{"compound": "HfCuSi", "space_group": "Pnma, no. 62", "system": "geometry optimized at the r²SCAN level, axis convention b < a < c", "method": "LAK + Boltzmann transport with a constant mean free path", "remark": "not checked against measurements", "transverse orbital magnetoresistance Δρ/ρ (averaged over three axes, with field times mean free path at 100 T nm) [%]": 1.4, "transverse orbital magnetoresistance Δρ/ρ (averaged over three axes, with field times mean free path at 1000 T nm) [%]": 45, "longitudinal orbital magnetoresistance Δρ/ρ (averaged over three axes, with field times mean free path at 100 T nm) [%]": 0.94, "longitudinal orbital magnetoresistance Δρ/ρ (averaged over three axes, with field times mean free path at 1000 T nm) [%]": 26}
{"compound": "gas-phase reaction RuCp2 + SiH(NH2)3 → RuHCp + Si(NH2)3(cyclo[CHCHCHCHCH])", "system": "second reactant: a molecular model of a hydride on nitride; surface modeled: silicon nitride", "method": "ωB97M-V//ωB97X-D3(BJ)", "remark": "not checked against measurements", "reaction enthalpy at 298 K [kJ/mol]": 339.0, "Gibbs energy of reaction at 100 °C and 1 bar [kJ/mol]": 317.1, "Gibbs energy of reaction at 200 °C and 1 bar [kJ/mol]": 311.6, "Gibbs energy of reaction at 300 °C and 1 bar [kJ/mol]": 306.2, "Gibbs energy of reaction at 400 °C and 1 bar [kJ/mol]": 300.8}
{"compound": "Σ5(430)/(100)[001] asymmetric tilt GB in fcc Ag", "method": "r2SCAN", "remark": "not checked against measurements", "work of separation to the crystal's plain, relaxed faces [J/m²]": 1.58, "work of cleaving the perfect crystal on the boundary's planes [J/m²]": 2.12}
{"compound": "β-phase Si₃N₄ (0001) surface with areal densities of 6.0 NH₂/nm² and 6.0 NH/nm²", "system": "band of the antisymmetric Si-N stretch of NH bonded to two Si (mixed with the bend of NH bonded to two Si; one mode per cell) at the reacting site after the step N-H* + Hf(NMe2)4 → N-Hf(NMe2)3* + HNMe2, in-plane cell area of 1.5 nm²", "method": "PBEsol", "remark": "not checked against measurements; the product may have lower forms", "infrared intensity (per cell, field normal to the surface) [km/mol]": 4.8}
{"compound": "am-Al₂O₃ with a surface F concentration of 7.2 at./nm²", "system": "surface Al atom (bonded to F and 3 O, and to Cl of the adsorbate; 1.6 Å below the adsorbate-free surface's top heavy atom) beside intact adsorbed AlMe2Cl, adsorbate coverage of 0.90 per nm²", "method": "HSE06 ΔSCF on r2SCAN+rVV10 geometries", "remark": "its lab check passed, but had no case like this; one small patch, and a learned potential made the glass; the surface is metastable, as it has a lower form; a bond of the surface opens", "core-level Al 2p3/2 binding-energy shift (relative to the substrate's own line) [eV]": 0.59}
{"compound": "rutile (TiO₂)", "system": "Cu_Ti defect, charge -1, spin 1, about D2h symmetry, nucleus: Ti with 6 O at 1.90 to 1.99 Å, 2.92 Å from the atom with the most spin, mean of 2 alike", "method": "PBEsol on HSE06 geometries", "remark": "hardly checked against measurements for such a metal", "isotropic ⁴⁷Ti hyperfine coupling a [MHz]": 0.81, "axial ⁴⁷Ti hyperfine coupling b (A∥ = a + 2b) [MHz]": 0.22}
{"compound": "(010) face of orthorhombic NiSi (Pnma, b shortest), initially bare, with iodine adsorbed at an areal density of 7.1 atoms nm⁻²", "system": "reaction HI(g) → I(surface) + 1/2 H2(g), surface area of 1.13 nm² per cell", "method": "rev-vdW-DF2//r2SCAN+rVV10", "remark": "not checked against measurements; a rebuilt layer, which a real surface needn't reach; the starting surface has a lower form", "mean reaction energy (from zero up to this coverage) [eV]": -1.43}
{"compound": "gaseous Cu(OMe)⁺", "system": "doublet, cation of: methoxocopper", "method": "ωB97X-D3(BJ)", "zero-point energy [eV]": 1.049, "lowest harmonic wavenumber [cm-1]": 65, "highest harmonic wavenumber [cm-1]": 3164}
{"compound": "Σ7 (21-30)[0001] symmetric tilt grain boundary in hcp Os", "method": "r2SCAN", "remark": "this method missed its lab check", "grain boundary energy [J/m²]": 2.336, "excess volume per area [Å]": 0.27}
{"compound": "cyclo[C(CHCH2)CHCHCHCH] adsorbed on Al/Co-terminated CoAl(110)", "method": "rev-vdW-DF2", "shortest bond from adsorbate C to surface Co [Å]": 2.08, "shortest bond from adsorbate C to surface Al [Å]": 2.24, "longest C-C bond length within the adsorbate [Å]": 1.50}
{"compound": "amorphous mixed oxide of indium, gallium and zinc in the atomic proportions 3:2:1", "system": "In atom (bonded to 5 O; 2.91 Å from the defect) at interstitial H (charge -1; as a hydroxyl; nearest metals Ga at 2.4 Å, Zn at 2.6 Å, In at 2.7 Å, Ga at 2.8 Å and In at 2.9 Å)", "method": "LAK on r2SCAN geometries", "remark": "such values missed their lab check, which had only other elements; a learned potential made the glass; it may ionize in a larger cell; metals trap two of the electrons, and in HSE06 such forms are almost never as stable as charge +1", "quadrupole coupling C_Q of ¹¹⁵In [MHz]": 107}
{"compound": "(2×1) Si(100) with Cl on every dimer atom, one each", "system": "etch step (*Ge)(*Si)SiCl2 + Cl2(g) → (*Si)SiCl3 + *GeCl (Cl2 breaking the Si-Ge back bond; once the site has reacted with 1 Cl2; Ge in place of one of the site's Si neighbours), surface area of 1.18 nm² per cell", "method": "r2SCAN+rVV10", "remark": "not checked against measurements; includes the strain of a crowded layer", "adsorption energy before reaction (negative if bound) [eV]": -0.16, "reaction energy (from the separated reactants to the product) [eV]": -2.46}
{"compound": "Si₀.₅Ge₀.₅(100)-(2×1) slab with one Cl adsorbed on each atom of the surface dimers", "system": "reaction Cl* + SiHCl3 → H* + SiCl4, A = 1.22 nm² per cell", "method": "optB88-vdW//r2SCAN+rVV10", "remark": "r2SCAN+rVV10 missed its lab check on barriers; one random arrangement of the alloy", "activation barrier (from the adsorbed state) [eV]": 1.68, "transition-state energy (relative to the separated reactants) [eV]": 1.30}
{"compound": "isolated neutral P–Cr atom pair", "system": "lowest-energy state found, with respect to the isolated atoms", "method": "scalar-relativistic LDA", "remark": "not checked against measurements", "interaction energy (1.8 Å apart) [eV]": -2.747, "interaction energy (2 Å apart) [eV]": -3.433}
{"compound": "gaseous PMe3", "system": "name: trimethylphosphine", "method": "CCSD(T)//ωB97X-D3(BJ)", "vertical ionization energy [eV]": 8.59}
{"compound": "reaction RhH(PF3)4(g) + SiHCl3(g) + 1/2 H2(g) → RhSi(s) + 4 PF3(g) + 3 HCl(g)", "method": "rev-vdW-DF2", "remark": "this method missed its lab check, putting depositions too far uphill", "electronic reaction energy [eV]": 2.51, "reaction free energy with each gas at 1 bar (200 °C) [eV]": -0.96, "reaction free energy with each gas at 1 bar (300 °C) [eV]": -1.62, "reaction free energy with each gas at 1 bar (400 °C) [eV]": -2.28}